interstitial O near the interface of SiO2 on 4H-SiC(1-100) (0.1 Å into the amorphous SiO2 from interface 2, bonded to 3 Si at charge +2, bonded to 2 Si at charge -2) was studied in HSE06 (remark: one site in one model; the defect moves or rebonds away from this site; this method missed its lab check), where its isotropic C-13 hyperfine coupling of the atom with the most spin (charge state +1) equals 107.9 MHz.